First-principles data

We ran diffusion Monte Carlo on cohesion (with LDA's fixed nodes, against r2SCAN) on rhombohedral Mg1 O3 Zr1 (R3c) and found that its DMC correction to E_coh is 0.06 eV atom⁻¹.

We ran diffusion Monte Carlo on cohesion (with LDA's fixed nodes, against r2SCAN) on tetragonal ordered Cd0.5Zn0.5Te (P-4m2) and found that its DMC correction to E_coh is 0.07 eV atom⁻¹.

We ran diffusion Monte Carlo on cohesion (with LDA's fixed nodes, against r2SCAN) on tetragonal Cs2 Se1 (P42/mnm) and found that its DMC correction to E_coh is 0.06 eV atom⁻¹.

We ran diffusion Monte Carlo on cohesion (with LDA's fixed nodes, against r2SCAN) on trigonal Ba1 O6 Sb2 (P-31m) and found that its DMC correction to E_coh is 0.04 eV atom⁻¹.

We ran diffusion Monte Carlo on cohesion (with LDA's fixed nodes, against r2SCAN) on MgO (Fm-3m) and found that its DMC correction to E_coh is -0.11 eV atom⁻¹.

When rhombohedral Be4 C1 Mg1 N2 (R-3m) is calculated with diffusion Monte Carlo on cohesion (with LDA's fixed nodes, against r2SCAN), the DMC correction to E_coh is -0.23 eV atom⁻¹.

When tetragonal As1 N2 Na1 (I-42d) is calculated with diffusion Monte Carlo on cohesion (with LDA's fixed nodes, against r2SCAN), the DMC correction to E_coh is 0.10 eV atom⁻¹.

When hexagonal Ba2 Be3 Cs3 F13 (P63/m) is calculated with diffusion Monte Carlo on cohesion (with LDA's fixed nodes, against r2SCAN), the DMC correction to E_coh is 0.02 eV atom⁻¹.

When trigonal B2 C1 S2 Si1 (P3m1) is calculated with diffusion Monte Carlo on cohesion (with LDA's fixed nodes, against r2SCAN+rVV10), the DMC correction to E_coh is -0.12 eV atom⁻¹.

We ran diffusion Monte Carlo on cohesion (with LDA's fixed nodes, against r2SCAN) on monoclinic S4 Sr1 Y2 (C2/m) and found that its DMC correction to E_coh is 0.14 eV atom⁻¹.

We ran diffusion Monte Carlo on cohesion (with LDA's fixed nodes, against r2SCAN) on rhombohedral I1 Na1 O3 (R3c) and found that its DMC correction to E_coh is -0.13 eV atom⁻¹.

When tetragonal Ca1 F2 (P42/mnm) is calculated with diffusion Monte Carlo on cohesion (with LDA's fixed nodes, against r2SCAN), the DMC correction to E_coh is -0.06 eV atom⁻¹.

When cubic Cs2 F6 Si1 (Fm-3m) is calculated with diffusion Monte Carlo on cohesion (with LDA's fixed nodes, against r2SCAN), the DMC correction to E_coh is 0.01 eV atom⁻¹.

When B6S (Pmna) is calculated with diffusion Monte Carlo on cohesion (with LDA's fixed nodes, against r2SCAN+rVV10), the DMC correction to E_coh is -0.26 eV atom⁻¹.

When monoclinic H3 Na1 S1 Se1 (C2/m) is calculated with diffusion Monte Carlo on cohesion (with LDA's fixed nodes, against r2SCAN+rVV10), the DMC correction to E_coh is -0.01 eV atom⁻¹.

We ran diffusion Monte Carlo on cohesion (with LDA's fixed nodes, against r2SCAN) on rhombohedral C1 Cs7 I6 N1 (R3) and found that its DMC correction to E_coh is 0.13 eV atom⁻¹.

When tetragonal Ca2 Si1 (P4/n) is calculated with diffusion Monte Carlo on cohesion (with LDA's fixed nodes, against r2SCAN+rVV10), the DMC correction to E_coh is -0.50 eV atom⁻¹.

When orthorhombic Al3 B1 C3 (Pnma) is calculated with diffusion Monte Carlo on cohesion (with LDA's fixed nodes, against r2SCAN), the DMC correction to E_coh is -0.04 eV atom⁻¹.

We ran diffusion Monte Carlo on cohesion (with LDA's fixed nodes, against r2SCAN) on cubic I1 K2 O6 Sc1 (Fm-3m) and found that its DMC correction to E_coh is -0.03 eV atom⁻¹.

When tetragonal C1 Cs2 I1 (I-42d) is calculated with diffusion Monte Carlo on cohesion (with LDA's fixed nodes, against r2SCAN), the DMC correction to E_coh is 0.08 eV atom⁻¹.

When trigonal Al1 Be1 C2 Sc1 (P3m1) is calculated with diffusion Monte Carlo on cohesion (with LDA's fixed nodes, against r2SCAN), the DMC correction to E_coh is -0.20 eV atom⁻¹.

We ran diffusion Monte Carlo on cohesion (with LDA's fixed nodes, against r2SCAN) on SiPN3 (Cc) and found that its DMC correction to E_coh is 0.01 eV atom⁻¹.

We ran diffusion Monte Carlo on cohesion (with LDA's fixed nodes, against r2SCAN) on tetragonal Cs4 H1 I3 O1 (P4mm) and found that its DMC correction to E_coh is 0.12 eV atom⁻¹.

When trigonal Al2 C2 Ca1 (P-3m1) is calculated with diffusion Monte Carlo on cohesion (with LDA's fixed nodes, against r2SCAN), the DMC correction to E_coh is -0.08 eV atom⁻¹.